Na5NpS5 (space group C2/m) by DFT (r2SCAN) => energy above the convex hull 46 meV atom⁻¹, E_coh per atom 3.66 eV per atom, mass density 3.18 g cm⁻³, E_form (SOC) -1.443 eV per atom
K3Na2LiI6 (space group C2/m) by r²SCAN+rVV10 => formation energy per atom -1.55 eV per atom